{"formula": "Mn3FePd12", "sg": "P4/mmm, No. 123", "xc": "DFT-r2SCAN", "Mn 3d partial density of states at the Fermi level per eV per Mn atom": 0.20, "Fe 3d partial density of states at the Fermi level per eV per Fe atom": 0.60, "Pd 4d partial density of states at the Fermi level per eV per Pd atom": 0.74}
{"formula": "Ba2Ag3SnBi4", "sg": "P-4m2, No. 115", "xc": "r²SCAN+rVV10", "Ba 5d partial density of states at the Fermi level per eV per Ba atom": 0.15, "Ag 4d partial density of states at the Fermi level per eV per Ag atom": 0.040, "Sn 5s partial density of states at the Fermi level per eV per Sn atom": 0.11, "Sn 5p partial density of states at the Fermi level per eV per Sn atom": 0.25, "Bi 6s partial density of states at the Fermi level per eV per Bi atom": 0.027, "Bi 6p partial density of states at the Fermi level per eV per Bi atom": 0.29}
{"formula": "LaTa2Ru3", "sg": "P4/mmm, No. 123", "xc": "DFT-r2SCAN", "La 5d partial density of states at the Fermi level per eV per La atom": 0.94, "La 4f partial density of states at the Fermi level per eV per La atom": 0.16, "Ta 5d partial density of states at the Fermi level per eV per Ta atom": 0.39, "Ru 4d partial density of states at the Fermi level per eV per Ru atom": 0.37}
{"formula": "Sr2MgRh4Ga3", "sg": "P-4m2", "xc": "DFT-r2SCAN", "Sr 4d partial density of states at the Fermi level per eV per Sr atom": 0.21, "Rh 4d partial density of states at the Fermi level per eV per Rh atom": 0.33, "Ga 4s partial density of states at the Fermi level per eV per Ga atom": 0.056, "Ga 4p partial density of states at the Fermi level per eV per Ga atom": 0.36}
{"formula": "Zr2Ta4C3P3", "sg": "C2/c, No. 15", "xc": "DFT-r2SCAN", "Zr 4d partial density of states at the Fermi level per eV per Zr atom": 0.30, "Ta 5d partial density of states at the Fermi level per eV per Ta atom": 0.41, "C 2p partial density of states at the Fermi level per eV per C atom": 0.053, "P 3p partial density of states at the Fermi level per eV per P atom": 0.076}
{"formula": "SrAuO2", "sg": "Pmma, No. 51", "xc": "DFT-r2SCAN", "Sr 4d partial density of states at the Fermi level per eV per Sr atom": 0.011, "Au 5d partial density of states at the Fermi level per eV per Au atom": 0.19, "O 2p partial density of states at the Fermi level per eV per O atom": 0.12}
{"formula": "Sc2HfRh3", "sg": "Cmmm, No. 65", "xc": "DFT-r2SCAN", "Sc 3d partial density of states at the Fermi level per eV per Sc atom": 0.51, "Hf 5d partial density of states at the Fermi level per eV per Hf atom": 0.61, "Rh 4d partial density of states at the Fermi level per eV per Rh atom": 0.61}
{"formula": "Ti8GaSb2", "sg": "C2/m", "xc": "DFT-r2SCAN", "Ti 3d partial density of states at the Fermi level per eV per Ti atom": 0.62, "Ga 4s partial density of states at the Fermi level per eV per Ga atom": 0.005, "Ga 4p partial density of states at the Fermi level per eV per Ga atom": 0.11, "Sb 5s partial density of states at the Fermi level per eV per Sb atom": 0.010, "Sb 5p partial density of states at the Fermi level per eV per Sb atom": 0.10}
{"formula": "SrAg5", "sg": "P6/mmm, No. 191", "xc": "DFT-r2SCAN", "Sr 4d partial density of states at the Fermi level per eV per Sr atom": 0.56, "Ag 4d partial density of states at the Fermi level per eV per Ag atom": 0.049}
{"formula": "Mn4As6S3", "sg": "R3m, No. 160", "xc": "DFT-r2SCAN", "Mn 3d partial density of states at the Fermi level per eV per Mn atom": 0.33, "As 4s partial density of states at the Fermi level per eV per As atom": 0.047, "As 4p partial density of states at the Fermi level per eV per As atom": 0.20, "S 3p partial density of states at the Fermi level per eV per S atom": 0.27}
{"formula": "IrIn", "sg": "C2/m", "xc": "DFT-r2SCAN", "Ir 5d partial density of states at the Fermi level per eV per Ir atom": 0.72, "In 5s partial density of states at the Fermi level per eV per In atom": 0.039, "In 5p partial density of states at the Fermi level per eV per In atom": 0.16}
{"formula": "TiRe", "sg": "Pm-3m, No. 221", "xc": "DFT-r2SCAN", "Ti 3d partial density of states at the Fermi level per eV per Ti atom": 0.53, "Re 5d partial density of states at the Fermi level per eV per Re atom": 0.59}
{"formula": "URu2Rh", "sg": "P4/mmm, No. 123", "xc": "DFT-r2SCAN", "U 6d partial density of states at the Fermi level per eV per U atom": 0.27, "U 5f partial density of states at the Fermi level per eV per U atom": 0.85, "Ru 4d partial density of states at the Fermi level per eV per Ru atom": 0.51, "Rh 4d partial density of states at the Fermi level per eV per Rh atom": 0.35}
{"formula": "Zr3CoGe2", "sg": "Pnma, No. 62", "xc": "DFT-r2SCAN", "Zr 4d partial density of states at the Fermi level per eV per Zr atom": 0.68, "Co 3d partial density of states at the Fermi level per eV per Co atom": 0.69, "Ge 4s partial density of states at the Fermi level per eV per Ge atom": 0.006, "Ge 4p partial density of states at the Fermi level per eV per Ge atom": 0.14}
{"formula": "La2Au2In", "sg": "P4/mbm, No. 127", "xc": "DFT-r2SCAN", "La 5d partial density of states at the Fermi level per eV per La atom": 0.93, "La 4f partial density of states at the Fermi level per eV per La atom": 0.11, "Au 5d partial density of states at the Fermi level per eV per Au atom": 0.060, "In 5s partial density of states at the Fermi level per eV per In atom": 0.030, "In 5p partial density of states at the Fermi level per eV per In atom": 0.61}
{"formula": "Ti5Re4Ga", "sg": "P4/mmm", "xc": "DFT-r2SCAN", "Ti 3d partial density of states at the Fermi level per eV per Ti atom": 0.54, "Re 5d partial density of states at the Fermi level per eV per Re atom": 0.57, "Ga 4s partial density of states at the Fermi level per eV per Ga atom": 0.014, "Ga 4p partial density of states at the Fermi level per eV per Ga atom": 0.25}